Task: estimate the AM05 result for NaLiBe2Sb2 [P-3m1] (+3.6% uniaxial strain along [11-20]).
Answer: lowest optical phonon at the zone centre (negative if imaginary) 48.27 cm⁻¹

Q: What does DFT (r2SCAN) give for ScCu₄In [F-43m, No. 216] (+0.8% [001] uniaxial strain)?
A: The lowest optical phonon at the zone centre (negative if imaginary) is 107.4 cm⁻¹.

Q: What does DFT-PBEsol give for HfTiAg₄Al₂ [P-6m2, No. 187]?
A: The lowest optical phonon at the zone centre (negative if imaginary) is 77.97 cm⁻¹.

Task: estimate the DFT (r2SCAN) result for MgAu₂ZnIn [P3m1, No. 156].
Answer: lowest optical phonon at the zone centre (negative if imaginary) 58.70 cm⁻¹